ZrSb2O6F2 (P-3m1); AK13; calculated VBM–CBM gap 3.47 eV
LiHfNO (Pmmn), cell parameters taken from LiTiNO; DFT-PBEsol; calculated VBM–CBM gap 1.02 eV
PtPdZn (I4mm); HISS; calculated VBM–CBM gap 0.00 eV
Sr3BAsO3 (P63/mmc); HSEsol; calculated VBM–CBM gap 2.66 eV
HfTa2C3 (P-3m1); DFT-HSE06; calculated VBM–CBM gap 0.00 eV
pyrite-type GeN2 (Pa-3); DFT-HSE06; calculated VBM–CBM gap 3.85 eV
thorium oxydifluoride (Pmmn); revM06; calculated VBM–CBM gap 9.04 eV
B2PSb (R3m), +0.5% uniaxial strain along [0001]; DFT-PBEsol; calculated VBM–CBM gap 0.15 eV